Simulation summary

Compound	Space group	System	Functional	Remark	Result
Ni-Au-Sn compound Ni2AuSn4	R-3m, #166	-	r²SCAN+SOC + Boltzmann transport	the same calculation in r2SCAN missed its lab check	ρph along the a axis at 295 K 8.21 uOhm cm; c-axis phonon-limited resistivity at 295 K 20.5 uOhm cm; directionally averaged electron-phonon resistivity at 295 K 10.3 uOhm cm
B migration in bulk W	-	-	PBEsol	the same calculation in r2SCAN missed its lab check	activation energy for diffusion (including any defect formation energy) 1.60 eV
single Os adatom on the Au(111) surface	-	-	transition-state theory on r²SCAN+rVV10	this method missed its lab check on barriers	rate constant k_hop(25 °C) per path, easiest direction 1.3e+10 s⁻¹; rate constant k_hop(100 °C) per path, easiest direction 3.6e+10 s⁻¹
the reaction Ir(EtCp)(chd)* → Ir(chd)* + (EtCp)* on Ir(111) precovered with 7.4 O per nm²	-	1.61 nm² cell, chd: 1,3-cyclohexadiene	r²SCAN+rVV10//rev-vdW-DF2	the same calculation in rev-vdW-DF2 missed its lab check on clean surfaces' barriers; only an estimate, as no saddle converged; it binds differently on the clean surface; the clean surface's value is doubtful	change in transition-state energy from the clean surface, with both energies relative to the gas 0.45 eV
amorphous oxide with a metal composition of In:Ga:Zn = 1:4:1	-	O atom (neighbours Ga at 1.85 Å (which has 5 O), Ga at 2.00 Å (6 O), In at 2.13 Å (6 O); 2.84 Å from the defect) at interstitial H (charge -1; as H on metal; nearest metals Ga at 1.5 Å, Ga at 2.6 Å, Ga at 2.6 Å, In at 2.9 Å and Zn at 3.2 Å)	LAK ΔSCF on r²SCAN geometries	not checked against measurements; a learned potential made the glass; usually not the lowest form at this charge; includes a lasting rearrangement of the glass; without the cell's charged background, about 0.2 eV higher per unit of positive charge	EB(O 1s) − ⟨EB(O 1s, defect-free film)⟩ -0.42 eV
wurtzite gallium nitride	-	B–Ga defect pair (B_{Ga}–Ga_{i}), charge 0, Cs symmetry, atom: the defect's B, with 1 N and 2 Ga as neighbours	r2SCAN	-	single-atom spring constant k_max along the stiffest direction with all other atoms clamped 60.1 eV/Å²; on-site force constant along the intermediate principal axis (all other atoms fixed) 17.6 eV/Å²; on-site IFC (softest axis, other atoms fixed) 5.34 eV/Å²
hexagonal lanthana	P-3m1, #164	N on the O site (NO), M_tot = 1 μ_B at q = 0, M_tot = 0 μ_B at q = -1	r2SCAN	-	generalized coordinate change ΔQ, charge states 0/-1 2.66 amu^½ Å; maximum atomic displacement between charge states 0 and -1 0.08 Å
Si3N4 on the polar faces of GaN	-	N atom (bonded to 3 Si at 1.70 to 1.78 Å; 1.8 Å from the defect's centre; 3.7 Å into the amorphous Si3N4 from the interface at the N face (000-1) of GaN) at a Si dangling bond (backed by three N) (charge 0; spin moment 1 μB; 5.1 Å into the amorphous Si3N4 from the interface at the N face (000-1) of GaN) in a stack	HSE06	one small model of the interface	ground-state IAO charge of N -1.11 e